Computed values

Compound  Space group  Case  Method  Remark  Result
monoclinic ZrO2  P21/c  Be on Zr's site, net spin 0 μB at charge 0 and 1 μB at charge -1, in a metastable form at charge 0  DD-r2SCAN  it has rearranged away from the named sites; the same atoms are lower as another defect; one charge is never the lowest (negative U)  mass-weighted displacement ΔQ between the charge states (0/-1) 4.14 amu^½ Å; largest displacement of an atom between the charge states (0/-1) 0.52 Å
Si(100)-2×1 surface saturated with H–Si–Si–NH2 dimers, all oriented the same way within a row  -  C atom (bonded to 3 H and Ga; one of 3 alike) of intact adsorbed GaMe3, surface coverage 0.85 nm⁻²  HSE06 ΔSCF on r2SCAN+rVV10 geometries  not checked against measurements  core-level C 1s binding-energy shift (relative to C bonded to 3 H and Ga in gaseous GaMe3) -2.18 eV
interstitial Cu inside the layer in free-standing monolayer 1T-PtSe2  -  -  r2SCAN+rVV10  the same atoms are lower as another defect; such values missed their lab check  transition level above valence band (+1/0) 0.11 eV; transition level below conduction band (+1/0) 1.46 eV; transition level relative to the vacuum level (+1/0) -5.84 eV; transition level above valence band (0/-1) 1.01 eV; transition level below conduction band (0/-1) 0.57 eV; transition level relative to the vacuum level (0/-1) -4.94 eV
subsurface interstitial F under the Ru(10-10) surface  -  1.4 F atoms/nm², most stable site up to 2.15 Å deep  BEEF-vdW on rescaled rev-vdW-DF2 geometries  the same calculation in rev-vdW-DF2 missed its lab check on pure metals; a host atom moved far off its site  absorption energy (F taken from gaseous HF minus ½ H2, negative if exothermic) 4.26 eV; energy relative to F on the surface 4.89 eV